Computed values

PBEsol gives SnAgCoMn (F-43m, cubic) (+0.8% uniaxial strain along [111]) a net magnetic moment μ of 1.06 Bohr magnetons per atom.
revPBE gives B27 iron monoboride (+1% biaxial strain in the (001) plane) a net magnetic moment μ of 0.62 Bohr magnetons per atom. Measurements on unstrained FeB (Pnma) find a saturation moment per atom of 0.56 μB (extrapolated to 0 K).
PBEsol predicts that an isolated sheet of GaFeO2Br2 has a net magnetic moment μ of 0.00 Bohr magnetons per atom.
LDA (VWN) predicts that an isolated sheet of SnVS4 has a net magnetic moment μ of 0.09 Bohr magnetons per atom.
LDA predicts that V4CuCaO12 (P-1, triclinic) (-0.75% biaxial strain in the (001) plane) has a net magnetic moment μ of 0.00 Bohr magnetons per atom.
r2SCAN gives MnPtSb (I-4m2, tetragonal) (remark: not the ground state) a net magnetic moment μ of 0.00 Bohr magnetons per atom. Experimentally, MnPtSb (C1b, F-43m) has a saturation moment per atom of 1.3 μB (approximate value).
PBE gives ilmenite-type manganese metastannate (R-3, rhombohedral) (+1.5% biaxial strain in the (0001) plane) a net magnetic moment μ of 0.00 Bohr magnetons per atom.
r2SCAN gives NiFeMn2 (P2/m, monoclinic) (+0.8% biaxial strain in the (001) plane) a net magnetic moment μ of 2.78 Bohr magnetons per atom.
PBEsol gives VHfO4 (Cmmm, orthorhombic) (at 8 GPa) a net magnetic moment μ of 0.17 Bohr magnetons per atom.
LDA+U gives MnCd4S5 (R3m, rhombohedral) (-3% biaxial strain in the (0001) plane, other dimensions held) a net magnetic moment μ of 0.50 Bohr magnetons per atom.
rVV10 gives V2Pb2Te5 (P-3m1, trigonal) a net magnetic moment μ of 0.46 Bohr magnetons per atom.
RPBE predicts that Fe2Co3Ni3 (P-4m2) has a net magnetic moment μ of 1.52 Bohr magnetons per atom.